Calculated properties

Task: estimate the r2SCAN meta-GGA result for RbLi2Au4 (P4/mmm).
Answer: bulk modulus 50 GPa

Q: What does HSE06, as a correction to r2SCAN give for the (010) surface of AlGe2AsO8 (Cmmm) (remark: about 0.5 eV more on a face of like energy)?
A: The ionisation energy by HSE06 is 9.16 eV and the electron affinity by HSE06 is 5.55 eV.

Q: What does r2SCAN meta-GGA give for Tl₂Ru₂O₇ (Fd3̄m, No. 227)?
A: The bulk modulus is 170 GPa.

Q: What does r2SCAN meta-GGA give for Rh₃AgSn₂ (P3̄m1, No. 164)?
A: The formation energy is -0.34 eV per atom.

Q: What does r2SCAN meta-GGA give for CuNi₄₀IrTe₃₂(0 0 1) (Pm, No. 6)?
A: The surface energy is 0.16 J/m².

Q: What does HSE06 hybrid DFT give for Zn₂GeO₄ (R3̄, No. 148)?
A: The formation energy is -1.67 eV per atom.

Task: estimate the r2SCAN+rVV10 result for NaBa2BiTe (P4/nmm).
Answer: formation energy -1.39 eV per atom

Q: What does HSE06 hybrid DFT give for K₂Mg₂Se₂S (I4̄m2, No. 119)?
A: The formation energy is -1.33 eV per atom.